Computed values

* SrLaCuAlO₅ (space group No. 57): r²SCAN electron band mass 1.20 mₑ
* C₁₆H₁₂NiO₁₂ (space group No. 2): r2SCAN+rVV10 shifted to the HSE06 gap direct optical absorption onset E_onset at 1 μm⁻¹ 3.57 eV, computed absorption onset relative to the band gap 0.71 eV, direct optical absorption onset E_onset at 10 μm⁻¹ 4.30 eV, α_direct at λ = 589 nm 0.00 per μm, ideal solar conversion efficiency of a 0.5 micron thick PV cell without phonon-assisted absorption 0.8 %
* C₁₆H₁₄N₂O₃ (space group No. 2): r2SCAN+rVV10 energy spacing of the two uppermost valence bands 0.00 eV
* YNi₆P₄ (space group No. 187): r²SCAN average interband ε₂ between 800 and 2500 nm 39
* C₈H₂₀ClLiO₈ (space group No. 15): r2SCAN+rVV10 3p-projected electron count per Cl site in the occupied bands 1.4, VBM-referenced center of mass of the occupied Cl 3p partial DOS -7.58 eV
* YMg2Zn4 (space group Immm): r²SCAN C11 67.1 GPa, C12 44.3 GPa, C13 43.0 GPa, C22 142 GPa, C23 24.7 GPa, C33 141 GPa
* NaBrCl₃ (space group No. 1): r2SCAN+rVV10 shifted to the HSE06 gap n(0) 1.95, high-frequency dielectric constant 3.80, index of refraction at 589 nm 2.05, birefringence in the long-wavelength limit 0.623, birefringence at 589 nm 0.736, Abbe number 13
* KAl9O14 (space group P21/c): r²SCAN electron density-of-states effective mass 0.43 mₑ, effective DOS Nc (T = 300 K) 7.2e+18 cm^-3, energy separation between the two lowest conduction bands 2.17 eV, hole eff. mass 5.6 mₑ, valence-band density-of-states effective mass 7.1 mₑ, Nv at 300 K 4.7e+20 cm^-3
* Rh₅PtGa₆ (space group No. 71): r²SCAN N(EF) with SOC 0.29 per eV per atom
* SrAg₂ZnF₈ (space group No. 2): r²SCAN bulk modulus 51 GPa
* Na₆PtGe₂ (space group No. 166): r²SCAN hyperbolic spectral bandwidth Δ(ħω) 0.71 eV, average interband ε₂ between 800 and 2500 nm 19
* full-Heusler Fe₂ZrSi: r²SCAN computed Eg (direct) 0.82 eV